DFT results

Crystal, Symmetry, Theory, Energy of formation [eV per atom]
orthorhombic InGa₄N₅, "Imm2, No. 44", PET-OMAD-S (machine-learned potential), -0.46
orthorhombic YRhAuCu, "Pmmm, No. 47", rev-vdW-DF2, -0.56
orthorhombic Zn₂PtAg, "Pmmm, No. 47", optB88-vdW, -0.29
trigonal Mg₃Cd₃Se₂Te₄, "P3m1, No. 156", r2SCAN, -0.91
Ba2In2O5, I-42m, MACE-MPA-0 (machine-learned potential), -2.13
rhombohedral NaLuS₂, "R3̄m, No. 166", PBEsol, -1.85
monoclinic Mg₂Cd₂Zn₂Te₅Se, "Pm, No. 6", r2SCAN, -0.77
Mg2CdHgSSe3, Amm2, SG4, -0.75